## gas-phase dissociative ionization e⁻ + InBr3(NCMe) → InBr2(NCMe)⁺ + Br + 2 e⁻, NCMe: acetonitrile
B2GP-PLYP-D3(BJ)//ωB97X-D3(BJ) results
remark: not checked against measurements
thermochemical threshold energy at 0 K: 9.92 eV